Sc4As3P (Cmmm) by r2SCAN -> shear modulus G 63.0 GPa, Young's modulus E 155 GPa, Poisson ratio (ν) 0.23, density 4.50 g/cm³, hydrostatic bulk modulus 94.4 GPa, A_U 0.35
PtGeTe (P213) by r2SCAN -> shear modulus G 74.2 GPa, Young's modulus E 185 GPa, Poisson ratio (ν) 0.25, density 10.5 g/cm³, hydrostatic bulk modulus 121 GPa, A_U 0.22
FeRhPt (Cmcm) by r2SCAN -> shear modulus G 85.9 GPa, Young's modulus E 229 GPa, Poisson ratio (ν) 0.33, density 14 g/cm³, hydrostatic bulk modulus 224 GPa, A_U 1.2
La2MnIn8 (P4/mmm) by r2SCAN -> shear modulus G 31.4 GPa, Young's modulus E 78.8 GPa, Poisson ratio (ν) 0.26, density 7.28 g/cm³, hydrostatic bulk modulus 53.6 GPa, A_U 0.05
TlSO3F (Pnma) by r2SCAN -> shear modulus G 7.9 GPa, Young's modulus E 21.4 GPa, Poisson ratio (ν) 0.35, density 5.18 g/cm³, hydrostatic bulk modulus 22.9 GPa, A_U 1.3
CaZr(SO4)3 (R3c) by r2SCAN -> shear modulus G 18.7 GPa, Young's modulus E 51.7 GPa, Poisson ratio (ν) 0.38, density 2.53 g/cm³, hydrostatic bulk modulus 71.4 GPa, A_U 8.9
TaMo8 (I4/mmm) by r2SCAN -> shear modulus G 124 GPa, Young's modulus E 322 GPa, Poisson ratio (ν) 0.30, density 11 g/cm³, hydrostatic bulk modulus 266 GPa, A_U 0.23
ZrTi2Te (Cmcm) by r2SCAN -> shear modulus G 31.3 GPa, Young's modulus E 86.0 GPa, Poisson ratio (ν) 0.37, density 6.57 g/cm³, hydrostatic bulk modulus 114 GPa, A_U 7.8
Cu2PtO5 (C2/c) by r2SCAN -> shear modulus G 73.9 GPa, Young's modulus E 195 GPa, Poisson ratio (ν) 0.32, density 8.15 g/cm³, hydrostatic bulk modulus 180 GPa, A_U 0.47
Ba4Ag2Ga (R-3m) by r2SCAN -> shear modulus G 11.9 GPa, Young's modulus E 29.9 GPa, Poisson ratio (ν) 0.25, density 5.09 g/cm³, hydrostatic bulk modulus 20.1 GPa, A_U 0.21
Cu2Ge2As3P (C2) by r2SCAN -> shear modulus G 21.6 GPa, Young's modulus E 59.4 GPa, Poisson ratio (ν) 0.38, density 5.34 g/cm³, hydrostatic bulk modulus 79.0 GPa, A_U 1.7
ScMgPd4Sn2 (R-3m) by r2SCAN -> shear modulus G 38.7 GPa, Young's modulus E 106 GPa, Poisson ratio (ν) 0.36, density 8.87 g/cm³, hydrostatic bulk modulus 130 GPa, A_U 2.3
FePdTe4 (P2/m) by r2SCAN+rVV10 -> shear modulus G 21.8 GPa, Young's modulus E 57.0 GPa, Poisson ratio (ν) 0.31, density 7.58 g/cm³, hydrostatic bulk modulus 46.5 GPa, A_U 1.6
Ca2Ag2Al (Immm) by r2SCAN -> shear modulus G 24.0 GPa, Young's modulus E 62.4 GPa, Poisson ratio (ν) 0.30, density 4.48 g/cm³, hydrostatic bulk modulus 51.2 GPa, A_U 0.88
Ti4NbN (C2/c) by r2SCAN -> shear modulus G 52.3 GPa, Young's modulus E 141 GPa, Poisson ratio (ν) 0.34, density 5.42 g/cm³, hydrostatic bulk modulus 148 GPa, A_U 1.7
Ag3Sc(AsO4)2 (C2/m) by r2SCAN -> shear modulus G 18.5 GPa, Young's modulus E 52.3 GPa, Poisson ratio (ν) 0.41, density 5.74 g/cm³, hydrostatic bulk modulus 98.2 GPa, A_U 6.6
Mg2CrSbO6 (P21/m) by r2SCAN+U -> shear modulus G 101 GPa, Young's modulus E 256 GPa, Poisson ratio (ν) 0.27, density 5.20 g/cm³, hydrostatic bulk modulus 185 GPa, A_U 0.11
Ta2MoSeS5 (Cm) by r2SCAN+rVV10 -> shear modulus G 33.9 GPa, Young's modulus E 83.8 GPa, Poisson ratio (ν) 0.24, density 6.61 g/cm³, hydrostatic bulk modulus 38.5 GPa, A_U 5.6
CrTa2F12 (P-1) by r2SCAN+U+rVV10 -> shear modulus G 13.0 GPa, Young's modulus E 32.6 GPa, Poisson ratio (ν) 0.26, density 5.24 g/cm³, hydrostatic bulk modulus 21.6 GPa, A_U 1.5
D019 Ti3Ga (P63/mmc) by r2SCAN -> shear modulus G 59.4 GPa, Young's modulus E 154 GPa, Poisson ratio (ν) 0.30, density 5.48 g/cm³, hydrostatic bulk modulus 125 GPa, A_U 0.32
YHfCo2Zn (Imm2) by r2SCAN -> shear modulus G 44.6 GPa, Young's modulus E 119 GPa, Poisson ratio (ν) 0.33, density 8.94 g/cm³, hydrostatic bulk modulus 116 GPa, A_U 0.55
Ta4WMn5 (P4/mmm) by r2SCAN -> shear modulus G 133 GPa, Young's modulus E 341 GPa, Poisson ratio (ν) 0.29, density 14.1 g/cm³, hydrostatic bulk modulus 265 GPa, A_U 0.37
Pt7Al (Fm-3m) by r2SCAN -> shear modulus G 67.0 GPa, Young's modulus E 185 GPa, Poisson ratio (ν) 0.38, density 19.2 g/cm³, hydrostatic bulk modulus 258 GPa, A_U 0.13
NaTc12Br25 (P-1) by r2SCAN+rVV10 -> shear modulus G 7.5 GPa, Young's modulus E 19.3 GPa, Poisson ratio (ν) 0.29, density 4.92 g/cm³, hydrostatic bulk modulus 15.2 GPa, A_U 2.1